DFT results

| Formula | Symmetry | Method | Volume [Å³ per atom] |
|---|---|---|---|
| V4AlC3 MAX phase | - | r2SCAN | 10.4 |
| MgCdSi2As4 | I-4 | r2SCAN | 23.6 |
| CuInZrS3 | Cmcm | r2SCAN | 21.1 |
| MgSb2S4 | C2/m | r2SCAN+rVV10 | 25.8 |
| K2NaVF6 | R-3m | r2SCAN+U | 14.3 |
| Na6CdCl8 | Fm-3m | r2SCAN | 23.5 |
| CuSbF6 | Fm-3m | r2SCAN | 16.4 |
| CaSn2N2 | R-3m | r2SCAN+rVV10 | 18.3 |
| CePd2As2 | I4/mmm | r2SCAN | 19.2 |
| U2RuC2 | I4/mmm | r2SCAN | 14.9 |
| Y2ZnO4 | C2/m | r2SCAN | 14.1 |
| Y2CrVO8 | F222 | r2SCAN+U | 13.2 |